Calculated properties

Formula & Space group & Case & Theory & Remark & Substitution energy [eV] \\
\hline
lautite (CuAsS) & - & Si at the As position (SiAs), 1/8 substitution & PET-MAD-S 1.6 (machine-learned potential) & - & -0.20 \\
TiSn3Se8 & P-3m1 & Sb substituting for Sn (site 2 of 2), 1 in 9 & r2SCAN+rVV10 & doubtful: it includes the strain energy of another functional's geometry & 0.89 \\
CdHgBr₂I₂ & P-4m2 & Te at the I position (TeI), 1/8 substitution & PBE+D3(BJ) & - & 1.93 \\
InGaS2 & P-6m2 & Zn substituting for Ga, 1 in 8 & SevenNet-0 (machine-learned potential) & doubtful: it includes the strain energy of another functional's geometry & 0.50 \\
cadmium aluminum sulfide & I4₁/amd & Bi at the Cd position (BiCd), 1/4 substitution & PET-OMat-S (machine-learned potential) & - & 2.33 \\
KFeTe₂ & C2/c & Cd at the Fe position (CdFe), +3% biaxial strain in the (010) plane, 1/8 doping & DFT (PBE) & - & -0.15 \\
WSSe & P3m1 & P at the Se position (PSe) (site 1 of 4), 1/12 substitution & AM05 & doubtful: it includes the strain energy of another functional's geometry & 1.18 \\
Sn2S3Se & P3m1 & Ga substituting for Sn (site 4 of 4), 1 in 12 & DFT-LDA & doubtful: it includes the strain energy of another functional's geometry & 0.46 \\
GeSSe & P3m1 & Ta at the Ge position (TaGe), 1/9 substitution & DFT (PBE) & doubtful: it includes the strain energy of another functional's geometry & -2.44 \\
NbMo₂CN₂ & P3m1 & P at the C position (PC), 1/4 substitution & PET-MAD-S 1.6 (machine-learned potential) & - & 1.00 \\
TiMoS₄ & P-6m2 & As at the S position (AsS) (next to 3 Ti), 1/16 substitution & PBE+D3(BJ) & - & 2.19 \\
GeSi5N8 & I-4 & O substituting for N (next to 1 Ge and 2 Si), 1 in 16 & DFT-LDA & doubtful: it includes the strain energy of another functional's geometry & -0.03 \\
HfAl3 & C2/m & Mo substituting for Hf, 1 in 8 & PET-OMAD-S (machine-learned potential) & - & 1.13 \\
LiRhF₆ & R-3 & Ir at the Rh position (IrRh), 1/4 substitution & DFT (PBE) & doubtful: the run may have ended in a false, metastable or unconverged electronic or spin state & -0.04 \\
inverse perovskite Ca₃PbO & - & N at the O position (NO), 1/7 substitution & DFT (PBEsol) & - & 3.53 \\
CoNi₃Si₈ & Pm-3m & Ag at the Ni position (AgNi), 1/6 substitution & DFT (PBE) & doubtful: it includes the strain energy of another functional's geometry & 3.52 \\